First-principles data

We ran PBEsol on r2SCAN+rVV10 geometries on perovskite SrTiO3 with 3 Ba for Sr in 4 formula units (lowest arrangement found, (110) film clamped to the lattice of SrRuO3, space group Pmm2, pseudocubic axes a ≤ b) (remark: not checked against measurements; for one orientation of the dopants) and found that its average titanium Born charge along a is 6.41 e, its average Born effective charge of Ti along the b axis is 6.41 e, its mean titanium Born dynamical charge along c is 7.09 e, its average oxygen Born charge along a is -3.06 e, its average Born effective charge of O along the b axis is -3.06 e and its mean oxygen Born dynamical charge along c is -3.27 e.
When rutile TiO2 with 1 Ti replaced by Zn and 1 oxygen vacancy in a supercell of 16 formula units (lowest-energy configuration found, relaxed to zero stress, space group Cm, parent rutile axes with a ≤ b) is calculated with PBEsol on r2SCAN+rVV10 geometries (remark: not checked against measurements), the average titanium Born charge along a is 5.87 e, the average Born effective charge of Ti along the b axis is 5.87 e, the mean titanium Born dynamical charge along c is 7.20 e, the average zinc Born charge along a is 2.52 e, the average Born effective charge of Zn along the b axis is 2.52 e and the mean zinc Born dynamical charge along c is 2.39 e.
We ran PBEsol on r2SCAN+rVV10 geometries on rutile TiO2 with 1 Al for Ti and 1 Ta for Ti in 8 formula units (lowest arrangement found, (001) film at 0% biaxial strain, space group Cm, the ideal rutile cell's axes a ≤ b) (remark: not checked against measurements) and found that its average titanium Born charge along a is 5.95 e, its average Born effective charge of Ti along the b axis is 5.95 e, its mean titanium Born dynamical charge along c is 6.94 e, its average aluminum Born charge along a is 3.60 e, its average Born effective charge of Al along the b axis is 3.60 e and its mean aluminum Born dynamical charge along c is 4.21 e.
When an anatase cell of 12 TiO2 units in which beryllium replaces 1 of the titanium atoms and 1 oxygen atom is missing (most stable configuration found, fully relaxed cell, Cm symmetry, parent anatase axes a ≤ b) is calculated with PBEsol on r2SCAN+rVV10 geometries (remark: not checked against measurements), the average titanium Born charge along a is 6.01 e, the average Born effective charge of Ti along the b axis is 5.80 e, the mean titanium Born dynamical charge along c is 5.40 e, the average beryllium Born charge along a is 3.19 e, the average Born effective charge of Be along the b axis is 1.69 e and the mean beryllium Born dynamical charge along c is 2.25 e.
When anatase TiO2 with 2 Y for Ti and 1 O vacancy in 12 formula units (lowest arrangement found, stress-free, space group P1, the ideal anatase cell's axes a ≤ b) is calculated with PBEsol on r2SCAN+rVV10 geometries (remark: not checked against measurements), the average titanium Born charge along a is 6.05 e, the average Born effective charge of Ti along the b axis is 5.27 e, the mean titanium Born dynamical charge along c is 5.29 e, the average yttrium Born charge along a is 4.21 e, the average Born effective charge of Y along the b axis is 4.11 e and the mean yttrium Born dynamical charge along c is 4.21 e.
When a (001) superlattice of rutile TiO2 and HfO2 (3 and 3 cation planes in turn, stress-free, space group Pm, the ideal rutile cell's axes a ≤ b) is calculated with PBEsol on r2SCAN+rVV10 geometries (remark: not checked against measurements; functionals give different space groups), the average titanium Born charge along a is 6.04 e, the average Born effective charge of Ti along the b axis is 5.88 e, the mean titanium Born dynamical charge along c is 6.18 e, the average hafnium Born charge along a is 5.39 e, the average Born effective charge of Hf along the b axis is 5.41 e and the mean hafnium Born dynamical charge along c is 7.34 e.
We ran PBEsol on r2SCAN+rVV10 geometries on Ruddlesden-Popper Sr2TiO4 with 4 Sr replaced by Ba per 4 formula units (lowest arrangement found, stress-free, space group P4/nmm, the ideal Ruddlesden-Popper cell's axes a ≤ b) (remark: not checked against measurements) and found that its average titanium Born charge along a is 6.88 e, its average Born effective charge of Ti along the b axis is 6.88 e, its mean titanium Born dynamical charge along c is 5.07 e, its average oxygen Born charge along a is -2.99 e, its average Born effective charge of O along the b axis is -2.99 e and its mean oxygen Born dynamical charge along c is -2.66 e.
When an anatase cell of 12 TiO2 units in which aluminum replaces 2 of the titanium atoms and 1 oxygen atom is missing (stress-free P1 structure, one SQS configuration, indexed on the ideal anatase cell with a ≤ b) is calculated with PBEsol on r2SCAN+rVV10 geometries (remark: not checked against measurements), the average titanium Born charge along a is 6.01 e, the average Born effective charge of Ti along the b axis is 5.42 e, the mean titanium Born dynamical charge along c is 5.39 e, the average aluminum Born charge along a is 3.75 e, the average Born effective charge of Al along the b axis is 3.55 e and the mean aluminum Born dynamical charge along c is 3.42 e.
We ran PBEsol on r2SCAN+rVV10 geometries on rutile TiO2 with 1 Sc for Ti and 1 interstitial Li in 8 formula units (lowest arrangement found, stress-free, space group P1, the ideal rutile cell's axes a ≤ b) (remark: not checked against measurements) and found that its average titanium Born charge along a is 5.47 e, its average Born effective charge of Ti along the b axis is 5.91 e, its mean titanium Born dynamical charge along c is 7.04 e, its average scandium Born charge along a is 4.30 e, its average Born effective charge of Sc along the b axis is 4.31 e and its mean scandium Born dynamical charge along c is 5.18 e.
When anatase TiO2 with 1 Zn for Ti and 1 W for Ti in 8 formula units (lowest arrangement found, stress-free, space group P-42m, the ideal anatase cell's axes a ≤ b) is calculated with PBEsol on r2SCAN+rVV10 geometries (remark: not checked against measurements), the average titanium Born charge along a is 6.61 e, the average Born effective charge of Ti along the b axis is 6.61 e, the mean titanium Born dynamical charge along c is 5.47 e, the average zinc Born charge along a is 2.90 e, the average Born effective charge of Zn along the b axis is 2.90 e and the mean zinc Born dynamical charge along c is 2.78 e.
We ran PBEsol on r2SCAN+rVV10 geometries on perovskite SrTiO3 with 1 Zr for Ti in 4 formula units ((111) film clamped to the lattice of SrRuO3, space group P1, pseudocubic axes a ≤ b ≤ c) (remark: not checked against measurements; for one orientation of the dopants) and found that its average titanium Born charge along a is 6.84 e, its average Born effective charge of Ti along the b axis is 6.84 e, its mean titanium Born dynamical charge along c is 6.43 e, its average oxygen Born charge along a is -3.08 e, its average Born effective charge of O along the b axis is -3.09 e and its mean oxygen Born dynamical charge along c is -3.02 e.
When Ruddlesden-Popper Sr2TiO4 with 1 Ti replaced by Zr per 4 formula units (fully relaxed, space group P4/m, axes of the ideal Ruddlesden-Popper cell with a ≤ b) is calculated with PBEsol on r2SCAN+rVV10 geometries (remark: not checked against measurements), the average titanium Born charge along a is 6.78 e, the average Born effective charge of Ti along the b axis is 6.78 e, the mean titanium Born dynamical charge along c is 5.16 e, the average oxygen Born charge along a is -2.86 e, the average Born effective charge of O along the b axis is -2.86 e and the mean oxygen Born dynamical charge along c is -2.64 e.
When a rutile cell of 8 TiO2 formula units in which tin replaces 6 of the titanium atoms (single SQS, zero stress, space group Cm, ideal rutile axes with a ≤ b) is calculated with PBEsol on r2SCAN+rVV10 geometries (remark: not checked against measurements), the average titanium Born charge along a is 5.81 e, the average Born effective charge of Ti along the b axis is 5.81 e, the mean titanium Born dynamical charge along c is 6.43 e, the average tin Born charge along a is 4.24 e, the average Born effective charge of Sn along the b axis is 4.24 e and the mean tin Born dynamical charge along c is 4.82 e.
We ran PBEsol on r2SCAN+rVV10 geometries on a perovskite cell of 4 SrTiO3 units with 3 of its strontium atoms replaced by barium (lowest arrangement found, (001) film clamped to the lattice of LaNiO3, space group P4mm, pseudocubic axes a ≤ b) (remark: not checked against measurements; for one orientation of the dopants) and found that its average titanium Born charge along a is 6.81 e, its average Born effective charge of Ti along the b axis is 6.81 e, its mean titanium Born dynamical charge along c is 4.40 e, its average oxygen Born charge along a is -3.17 e, its average Born effective charge of O along the b axis is -3.17 e and its mean oxygen Born dynamical charge along c is -2.43 e.
We ran PBEsol on r2SCAN+rVV10 geometries on an anatase cell of 8 TiO2 units with 1 of its titanium atoms replaced by zirconium (epitaxial (101) film at 0% misfit strain, P-42m symmetry, axes referred to the undistorted anatase cell) (remark: not checked against measurements) and found that its average titanium Born charge along a is 6.49 e, its average Born effective charge of Ti along the b axis is 6.49 e, its mean titanium Born dynamical charge along c is 5.56 e, its average zirconium Born charge along a is 5.91 e, its average Born effective charge of Zr along the b axis is 5.91 e and its mean zirconium Born dynamical charge along c is 5.82 e.
We ran PBEsol on r2SCAN+rVV10 geometries on Ruddlesden-Popper Sr2TiO4 with 1 Ti replaced by Hf per 4 formula units (fully relaxed, space group P4/m, axes of the ideal Ruddlesden-Popper cell with a ≤ b) (remark: not checked against measurements) and found that its average titanium Born charge along a is 6.74 e, its average Born effective charge of Ti along the b axis is 6.74 e, its mean titanium Born dynamical charge along c is 5.16 e, its average oxygen Born charge along a is -2.84 e, its average Born effective charge of O along the b axis is -2.84 e and its mean oxygen Born dynamical charge along c is -2.64 e.
We ran PBEsol on r2SCAN+rVV10 geometries on a CaTiO3-based perovskite alloy with 1 Mg on the Ti sublattice and 2 La on the Ca sublattice per 8 formula units (most stable configuration found, fully relaxed, P1 symmetry, pseudocubic a ≤ b ≤ c) (remark: not checked against measurements) and found that its average titanium Born charge along a is 6.43 e, its average Born effective charge of Ti along the b axis is 6.31 e, its mean titanium Born dynamical charge along c is 6.28 e, its average magnesium Born charge along a is 2.56 e, its average Born effective charge of Mg along the b axis is 2.50 e and its mean magnesium Born dynamical charge along c is 2.62 e.
We ran PBEsol on r2SCAN+rVV10 geometries on anatase TiO2:Al,V (1 Al and 1 V at Ti sites, 8-formula-unit cell) (space group P2, fully optimized lattice, most stable atomic arrangement found, axes referred to ideal anatase with a ≤ b) (remark: not checked against measurements) and found that its average titanium Born charge along a is 6.45 e, its average Born effective charge of Ti along the b axis is 6.45 e, its mean titanium Born dynamical charge along c is 5.71 e, its average aluminum Born charge along a is 4.25 e, its average Born effective charge of Al along the b axis is 4.25 e and its mean aluminum Born dynamical charge along c is 3.20 e.
When a (100) superlattice of rutile TiO2 and SiO2 (1 and 1 cation planes in turn, stress-free, space group Cmmm, the ideal rutile cell's axes) is calculated with PBEsol on r2SCAN+rVV10 geometries (remark: not checked against measurements), the average titanium Born charge along a is 4.50 e, the average Born effective charge of Ti along the b axis is 4.50 e, the mean titanium Born dynamical charge along c is 7.55 e, the average silicon Born charge along a is 5.09 e, the average Born effective charge of Si along the b axis is 5.09 e and the mean silicon Born dynamical charge along c is 4.19 e.
When rutile TiO2 with 1 Si for Ti in 8 formula units ((110) film clamped to the lattice of MoO2, space group Cm, the ideal rutile cell's axes a ≤ b) is calculated with PBEsol on r2SCAN+rVV10 geometries (remark: not checked against measurements; for one orientation of the dopants), the average titanium Born charge along a is 5.30 e, the average Born effective charge of Ti along the b axis is 5.30 e, the mean titanium Born dynamical charge along c is 7.15 e, the average silicon Born charge along a is 4.04 e, the average Born effective charge of Si along the b axis is 4.04 e and the mean silicon Born dynamical charge along c is 5.25 e.
When rutile TiO2 with 4 interstitial H and 1 Ti vacancy in 8 formula units (most stable ordering identified (P1), optimized at zero stress, undistorted rutile axes labeled so that a ≤ b) is calculated with PBEsol on r2SCAN+rVV10 geometries (remark: not checked against measurements), the average titanium Born charge along a is 5.63 e, the average Born effective charge of Ti along the b axis is 5.63 e, the mean titanium Born dynamical charge along c is 6.69 e, the average oxygen Born charge along a is -2.65 e, the average Born effective charge of O along the b axis is -2.66 e and the mean oxygen Born dynamical charge along c is -3.09 e.
When (Y + Mo)-doped rutile TiO2 (8-f.u. cell, Ti sites substituted with 2 Y and 1 Mo) (Imm2 symmetry, lowest in energy of the configurations tested, relaxed at zero stress, axes as in ideal rutile (a ≤ b)) is calculated with PBEsol on r2SCAN+rVV10 geometries (remark: not checked against measurements), the average titanium Born charge along a is 5.19 e, the average Born effective charge of Ti along the b axis is 5.19 e, the mean titanium Born dynamical charge along c is 6.11 e, the average molybdenum Born charge along a is 4.98 e, the average Born effective charge of Mo along the b axis is 4.98 e and the mean molybdenum Born dynamical charge along c is 5.32 e.
We ran PBEsol on r2SCAN+rVV10 geometries on rutile TiO2 ((100) film strained 50% of the way to the lattice of MoO2, space group Pnnm, the ideal rutile cell's axes) (remark: not checked against measurements) and found that its average titanium Born charge along a is 5.91 e, its average Born effective charge of Ti along the b axis is 6.21 e, its mean titanium Born dynamical charge along c is 7.70 e, its average oxygen Born charge along a is -2.96 e, its average Born effective charge of O along the b axis is -3.10 e and its mean oxygen Born dynamical charge along c is -3.85 e.
We ran PBEsol on r2SCAN+rVV10 geometries on anatase TiO2 with 5 Sn for Ti in 8 formula units (one quasi-random cell, stress-free, space group P2, the ideal anatase cell's axes a ≤ b) (remark: not checked against measurements) and found that its average titanium Born charge along a is 5.29 e, its average Born effective charge of Ti along the b axis is 5.29 e, its mean titanium Born dynamical charge along c is 4.92 e, its average tin Born charge along a is 4.53 e, its average Born effective charge of Sn along the b axis is 4.53 e and its mean tin Born dynamical charge along c is 4.34 e.